DFT results

[SOGGA11] PtSi4P4 (space group P1), As substituting for P (site 3 of 4), 25% As: calculated gap between the highest occupied and lowest unoccupied levels = 0.000 eV
[PBEsol] hexagonal tripotassium bismuthide (space group P6_3/mmc, #194), selenium incorporated on the bismuth sublattice, substitution level 1/6: calculated gap between the highest occupied and lowest unoccupied levels = 0.000 eV
[HSE06] HfPtSi (space group Pnma), Zr substituting for Hf, 1 in 8: calculated gap between the highest occupied and lowest unoccupied levels = 0.000 eV
[AM05] tetragonal lead diselenide (PbSe2) (space group I4/mcm, #140), germanium incorporated on the selenium sublattice, substitution level 1/16: calculated gap between the highest occupied and lowest unoccupied levels = 0.000 eV
[LDA] cubic Si8C7Ge (space group F-43m, #216), neutral antisite silicon on the carbon sublattice (site 1 of 2), supercell of 64 atoms: calculated gap between the highest occupied and lowest unoccupied levels = 0.000 eV
[LDA] monoclinic RuFeP4 (space group P2/m, #10), neutral ruthenium vacancy defect, supercell of 24 atoms: calculated gap between the highest occupied and lowest unoccupied levels = 0.000 eV
[SCAN+rVV10] monoclinic ordered In0.6Ga0.4N (space group Cm, #8), sulfur incorporated on the nitrogen sublattice (site 2 of 5), substitution level 1/15: calculated gap between the highest occupied and lowest unoccupied levels = 0.000 eV
[HSE06] ramsdellite titanium(IV) oxide, calcium incorporated on the titanium sublattice, x_Ca = 25%: calculated gap between the highest occupied and lowest unoccupied levels = 1.873 eV, net spin magnetization integrated over the cell = 2 μB, max. atomic spin moment ms = 0.946 μB
[r²SCAN] monoclinic HfSn3S7Se (space group Cm, #8), antimony incorporated on the sulfur sublattice (site 5 of 7), substitution level 1/14: calculated gap between the highest occupied and lowest unoccupied levels = 0.000 eV
[PBEsol] monoclinic CsHf2Br9 (space group P2/c, #13), sulfur incorporated on the bromine sublattice (site 2 of 5), substitution level 1/36: calculated gap between the highest occupied and lowest unoccupied levels = 0.628 eV
[rVV10] orthorhombic ordered In0.5Ga0.5As0.5Sb0.5 (space group Pmn2_1, #31), aluminum incorporated on the gallium sublattice, substitution level 1/8: calculated gap between the highest occupied and lowest unoccupied levels = 0.000 eV
[B1WC] tetragonal SrCuF4 (space group I4/mcm, #140): calculated gap between the highest occupied and lowest unoccupied levels = 4.116 eV, max. atomic spin moment ms = 0.766 μB
[DD-r²SCANH] Mg5Zn3Se8 (space group Cmm2), Bi substituting for Zn (site 2 of 2), 1 in 6: calculated gap between the highest occupied and lowest unoccupied levels = 1.414 eV, net spin magnetization integrated over the cell = 1 μB, max. atomic spin moment ms = 0.331 μB
[PBEsol] cubic TiMnIrGe (space group F-43m, #216): calculated gap between the highest occupied and lowest unoccupied levels = 0.097 eV
[r²SCAN] BaSi2 (space group P4332): calculated gap between the highest occupied and lowest unoccupied levels = 0.176 eV
[HSE06] Li4NpO5 (space group I4/m), neutral Li vacancy, 30-atom cell: calculated gap between the highest occupied and lowest unoccupied levels = 2.276 eV, net spin magnetization integrated over the cell = 2 μB, max. atomic spin moment ms = 0.950 μB
[HSE06] cubic VCo3Se4 (space group P-43m, #215), arsenic incorporated on the selenium sublattice, x_As = 25%: calculated gap between the highest occupied and lowest unoccupied levels = 0.000 eV
[HSE06+D3(BJ)] rhombohedral ordered GaSe0.5S0.5 (space group R-3m, #166), chlorine incorporated on the sulfur sublattice, substitution level 1/8: calculated gap between the highest occupied and lowest unoccupied levels = 0.000 eV
[PBEsol+SOC] cubic ZrRhAs (space group F-43m, #216), neutral native rhodium interstitial, supercell of 24 atoms: calculated gap between the highest occupied and lowest unoccupied levels = 0.000 eV
[HSE06] monoclinic ordered GaAs0.5Sb0.5 (space group Cm, #8), lead incorporated on the gallium sublattice (site 4 of 8), substitution level 1/24: calculated gap between the highest occupied and lowest unoccupied levels = 0.000 eV
[HSE06] rhombohedral ordered In0.25Ga0.375Al0.375As (space group R3m, #160), carbon incorporated on the arsenic sublattice (site 5 of 8), x_C = 4.17%: calculated gap between the highest occupied and lowest unoccupied levels = 0.000 eV
[PBEsol] In2Ga8P5Sb5 (space group Cm), neutral Ga vacancy (site 8 of 8), 40-atom cell: calculated gap between the highest occupied and lowest unoccupied levels = 0.000 eV
[DD-RSH-CAM] orthorhombic barium dioxide (BaO2) (space group Cmce, #64), fluorine incorporated on the oxygen sublattice (site 1 of 2), substitution level 1/16: calculated gap between the highest occupied and lowest unoccupied levels = 3.687 eV, net spin magnetization integrated over the cell = 1 μB, max. atomic spin moment ms = 0.416 μB
[PBEsol] monoclinic In7As3Sb4 (space group Cm, #8), neutral antisite indium on the arsenic sublattice (site 2 of 3), supercell of 42 atoms: calculated gap between the highest occupied and lowest unoccupied levels = 0.000 eV